Simulation summary

Compound  System  Method  Result
transition state for the gas-phase protolysis reaction Nb(CH₃)₃Cl₂ + CH₃OH → Nb(CH₃O)(CH₃)₂Cl₂ + CH₄  on the S = 0 spin surface  ωB97X-D3(BJ)  H-C distance (forming bond) 1.46 Å; MBO of the forming H–C bond 0.35
transition state for the gas-phase protolysis reaction BF(CH₃)₂ + HF → BF₂CH₃ + CH₄  on the S = 0 spin surface  ωB97X-D3(BJ)  H-C distance (forming bond) 1.40 Å; MBO of the forming H–C bond 0.37
the reactant complex of the gas-phase protolysis W(CH3)4(NH2)2 + NH3 → W(CH3)3(NH2)3 + CH4  singlet  ωB97X-D3(BJ)  d(H–C) for the bond formed by the reaction 2.38 Å; Mayer bond order (MBO) of the H–C bond created during the reaction 0.00
exit-channel complex of the protolysis Al(CH₃)₂Cl(g) + H₂O₂(g) → Al(CH₃)(OOH)Cl(g) + CH₄(g)  calculated as a singlet  ωB97X-D3(BJ)  d(H–C) for the bond formed by the reaction 1.10 Å; Mayer bond order (MBO) of the H–C bond created during the reaction 0.97
reactant complex (RC) of the protolysis Al(C₂H₅)Cl₂(g) + HCl(g) → AlCl₃(g) + C₂H₆(g)  calculated as a singlet  ωB97X-D3(BJ)  d(H–C) for the bond formed by the reaction 4.02 Å; Mayer bond order (MBO) of the H–C bond created during the reaction 0.00
Ga(CH₃)₃·CH₃CH(CH₃)OH adduct preceding gas-phase protolysis to Ga(CH₃CH(CH₃)O)(CH₃)₂ and CH₄  calculated as a singlet  ωB97X-D3(BJ)  d(H–C) for the bond formed by the reaction 2.78 Å; Mayer bond order (MBO) of the H–C bond created during the reaction 0.00
gas-phase protolysis Pt(CH3)3Cp + CH3OH → Pt(CH3O)(CH3)3 + CpH  -  ωB97X-D3(BJ)  H-C distance (new bond, second product) 1.11 Å; H–C Mayer bond order in the second product (new bond) 0.92
reactant complex of the gas-phase protolysis TiCpCl3 + HCOOH → Ti(HCOO)Cl3 + CpH  calculated as a singlet  ωB97X-D3(BJ)  d(H–C) for the bond formed by the reaction 3.91 Å; Mayer bond order (MBO) of the H–C bond created during the reaction 0.00
reactant complex (RC) of the protolysis In(CH₃O)₂(CH₃)(g) + CH₃OH(g) → In(CH₃O)₃(g) + CH₄(g)  calculated as a singlet  ωB97X-D3(BJ)  d(H–C) for the bond formed by the reaction 4.02 Å; Mayer bond order (MBO) of the H–C bond created during the reaction 0.00